compound, space group, system, functional, remark, result
Cu2O, Pn-3m, "Na on Cu's site next to interstitial H, charge +1, atom: Na with 4 O at 2.16 to 2.33 Å, 1 H at 2.21 Å and 2 Cu at 2.59 to 2.76 Å, part of the defect", r2SCAN ΔSCF, "such values missed their lab check, which had only other elements", Na 1s XPS chemical shift vs. Na on the Cu site (q = 0) 0.72 eV; initial-state Na 1s binding-energy shift with respect to the Na_Cu defect with charge 0 0.71 eV; final-state screening term in ΔEB(Na 1s) relative to Na_Cu(q = 0) 0.01 eV
fluorite CaF2, -, "Na on the Ca site adjacent to Y on the Ca site, charge 0, atom: Na with 8 F at 2.37 to 2.52 Å, part of the defect", HSE06 ΔSCF on r2SCAN geometries, "such values missed their lab check, which had only other elements", Na 1s XPS chemical shift vs. Na on the Ca site (q = -1) 0.51 eV